compound; symmetry; functional; result
Rb₃Pu₃SnTe₈; R3̄m, no. 166; r2SCAN+rVV10; "mean energy of the filled tin 5s states measured from the Fermi level -6.83 eV; occupation n_5p per Sn atom 2.1; occupation n_5s per Te atom 1.7; mean energy of the filled tellurium 5s states measured from the Fermi level -10.39 eV; occupation n_5p per Te atom 4.5; mean energy of the filled tellurium 5p states measured from the Fermi level -1.90 eV"
La₄SnSe₂S; Imma, no. 74; r2SCAN+rVV10; "mean energy of the filled tin 5p states measured from the Fermi level -1.43 eV; occupation n_4p per Se atom 4.5; mean energy of the filled selenium 4p states measured from the Fermi level -4.18 eV; occupation n_3p per S atom 4.6; mean energy of the filled sulfur 3p states measured from the Fermi level -4.37 eV"
DyMnCu₄P₃; Pnma, no. 62; DFT-r2SCAN; mean energy of the filled phosphorus 3p states measured from the Fermi level -4.68 eV
Ag3SbTe4; Pmn21; r2SCAN+rVV10; "mean energy of the filled tellurium 5s states measured from the Fermi level -11.50 eV; occupation n_5p per Te atom 4.5; mean energy of the filled tellurium 5p states measured from the Fermi level -2.93 eV"
Y₂BiS; R3̄m, no. 166; r2SCAN+rVV10; mean energy of the filled sulfur 3p states measured from the Fermi level -5.32 eV
HgIn4Se3; Pmn21; r2SCAN+rVV10; mean energy of the filled selenium 4p states measured from the Fermi level -3.47 eV
CsCl-type NpTe; -; r2SCAN+rVV10; mean energy of the filled tellurium 5p states measured from the Fermi level -3.75 eV
AgInBi₂; P4/mmm, no. 123; r2SCAN+rVV10; "mean energy of the filled bismuth 6s states measured from the Fermi level -10.93 eV; occupation n_6p per Bi atom 3.2; mean energy of the filled bismuth 6p states measured from the Fermi level -3.11 eV"